Simulation summary

When a freestanding Hf0.5Zr0.5O2 membrane with (001) faces and 6 cation layers, derived from the polar oIII polymorph (Pca2_1) (polar axis c, Hf and Zr in alternate planes, 1×2 cell, with 2 × (OH⁻ added on the positive face and H⁺ added on the negative face), doped with 2 La for Hf and 1 O vacancy per 53 Å² cell, dopants in the outermost cation layer at the polarization's negative face) is calculated with one-shot HSE06 on r2SCAN+rVV10 orbitals and geometries (remark: the same calculation in r2SCAN+rVV10 missed its lab check; the doped film is only metastable with the dopants in the middle), the E_seg(La) relative to mid-slab sites (negative if the segregated site is preferred) is -1.042 eV per La.